Formula & Space group & System & Theory & Remark & Defect formation energy [eV] \\
\hline
orthorhombic Ga$_3$Sc$_4$Si & Pmm2, no. 25 & $\mathrm{V_{Sc}}^{×}$ (next to 3 Ga and 4 Si), supercell size: 32 atoms, reference: pure elements & LDA & doubtful: it includes the strain energy of another functional's geometry & 3.66 \\
CaAu8Al4 & C2/m & neutral Al interstitial, 26-atom cell, from the pure elements & PBEsol & - & 0.44 \\
trigonal Ga$_4$Zr$_8$CN$_3$ & P$\bar{3}$m1, no. 164 & $\mathrm{Ga_{Zr}}^{×}$ (site 3 of 4), supercell size: 48 atoms, reference: pure elements & PET-OMat-S (machine-learned potential) & - & 2.64 \\
Ag12InAl3 & P4/mmm & neutral N interstitial, 32-atom cell, from the pure elements & SG4 & doubtful: it includes the strain energy of another functional's geometry & 1.09 \\
tetragonal ZnCu$_6$Pt & P4/mmm, no. 123 & $\mathrm{V_{Zn}}^{×}$, supercell size: 32 atoms, reference: pure elements & r2SCAN & - & 1.59 \\
cubic NiUBa$_2$O$_6$ & Fm$\bar{3}$m, no. 225 & $\mathrm{Li_{i}}^{×}$, supercell size: 40 atoms, reference: pure elements & PBEsol & - & 0.46 \\
Au3Ag7In2 & P3m1 & neutral Au interstitial, 48-atom cell, from the pure elements & MS1 & doubtful: it includes the strain energy of another functional's geometry & 0.81 \\
orthorhombic ordered W$_{0.5}$Mo$_{0.5}$S$_{0.5}$Se$_{1.5}$ & Pmm2, no. 25 & $\mathrm{S_{Se}}^{×}$ (site 2 of 3), supercell size: 48 atoms, reference: pure elements & PET-OMat-S (machine-learned potential) & doubtful: it includes the strain energy of another functional's geometry & -0.40 \\
tetragonal Bi$_5$Ba$_8$Se & I$\bar{4}$, no. 82 & $\mathrm{Ba_{i}}^{×}$, supercell size: 28 atoms, reference: pure elements & r2SCAN & - & -0.30 \\
monoclinic ordered InAs$_{0.2}$Sb$_{0.8}$ & Cm, no. 8 & $\mathrm{V_{Sb}}^{×}$ (site 2 of 2), supercell size: 30 atoms, reference: pure elements & r2SCAN & - & 2.68 \\
orthorhombic Ga$_3$In$_2$BAs$_6$ & Pmm2, no. 25 & $\mathrm{Ga_{In}}^{×}$ (site 1 of 2), supercell size: 24 atoms, reference: pure elements & r2SCAN & - & -0.30 \\
trigonal ordered Ga$_{0.75}$Al$_{0.25}$Se$_{0.5}$S$_{0.5}$ & P3m1, no. 156 & $\mathrm{Ga_{Se}}^{×}$ (site 1 of 2), supercell size: 32 atoms, reference: pure elements & r2SCAN+D3(BJ) & - & 3.35 \\
SnGe5 & P21 & neutral Ge interstitial, 24-atom cell, Sn-rich & r2SCAN & - & 2.10 \\
In3GaN4 & P-4m2 & neutral In vacancy (site 2 of 2), 32-atom cell, from the pure elements & HSE06 & doubtful: it includes the strain energy of another functional's geometry & 6.45 \\
trigonal Al$_5$PdY$_3$ & P31m, no. 157 & $\mathrm{Pd_{Y}}^{×}$, supercell size: 27 atoms, reference: pure elements & HSE06 & doubtful: it includes the strain energy of another functional's geometry & 1.69 \\
orthorhombic Zn$_6$Pt$_5$ & Immm, no. 71 & $\mathrm{O_{i}}^{×}$, 33-atom supercell, Zn-rich conditions & HSE06 & doubtful: it includes the strain energy of another functional's geometry & 0.15 \\
tetragonal Al$_6$CoRh$_3$Ru$_2$ & I4/mmm, no. 139 & $\mathrm{V_{Rh}}^{×}$ (8-fold site), supercell size: 24 atoms, reference: pure elements & SCAN+rVV10 & doubtful: it includes the strain energy of another functional's geometry & 3.47 \\
Pb4SSeTe2 & R-3m & neutral Te-on-Pb antisite (next to 3 Se and 3 Te), 32-atom cell, from the pure elements & r2SCAN & - & 2.27 \\
monoclinic Hf$_3$S$_2$SeTe$_3$ & Cm, no. 8 & $\mathrm{V_{Te}}^{×}$ (site 3 of 3), supercell size: 27 atoms, reference: pure elements & optB88-vdW & doubtful: it includes the strain energy of another functional's geometry & 3.03 \\
rhombohedral Al$_5$Ga$_2$As$_2$Sb$_5$ & R3m, no. 160 & $\mathrm{Ga_{Sb}}^{×}$ (site 5 of 5), supercell size: 42 atoms, reference: pure elements & PBEsol & doubtful: it relaxed to a cell whose proportions differ from the given one's by over 8% & 1.38 \\
monoclinic In$_2$Ag$_6$Au & C2/m, no. 12 & $\mathrm{Ag_{In}}^{×}$, supercell size: 36 atoms, reference: pure elements & r2SCAN & - & 0.25 \\
Ba3Ti2PbO9 & P-3m1 & neutral Pb interstitial, 30-atom cell, from the pure elements & AM05 & doubtful: it includes the strain energy of another functional's geometry & 5.44 \\
Heusler AlCo$_2$Nb & - & $\mathrm{V_{Nb}}^{×}$, supercell size: 32 atoms, reference: pure elements & PBEsol & - & 2.83 \\
triclinic K$_3$H$_2$GeNO$_3$ & P$\bar{1}$, no. 2 & $\mathrm{V_{N}}^{×}$, supercell size: 40 atoms, reference: pure elements & BEEF-vdW & doubtful: it includes the strain energy of another functional's geometry & 3.13 \\